Within rVV10, ordered Sn$_{0.25}$Ge$_{0.75}$Te$_{0.25}$Se$_{0.75}$ [Pm, #6] is found to have a bulk modulus of 27 GPa. Sr2ZrNbO6 [P4/mmm] was studied in BLYP, where its formation energy equals -3.3 eV/atom.